According to r²SCAN, IrSeTeY6 (P-62c) has a density of states within about 0.4 eV of the Fermi level of 0.920 states/eV per atom.
According to PBEsol, Cr2U (Imma) has a formation energy of 0.22 eV/atom.